Calculated properties

thallium neptunium sulfide (Tl4NpS4) [C2/m] was studied in r2SCAN+rVV10, where its Bader volume averaged over Tl sites equals 30.0 Å³, its Bader volume averaged over Np sites equals 19.2 Å³ and its Bader volume averaged over S sites equals 27.4 Å³.
Within r2SCAN+rVV10 shifted to the HSE06 gap, MoTeS [R3m] is found to have a calculated onset energy in excess of the band gap Eg of 0.86 eV, a direct-transition absorption onset at α = 10 × 10⁴ cm⁻¹ of 1.82 eV, a direct optical absorption coefficient α at λ = 589 nm of 27 per μm and a photovoltaic efficiency limit of a 0.5 μm film from direct optical transitions of 11.4 %.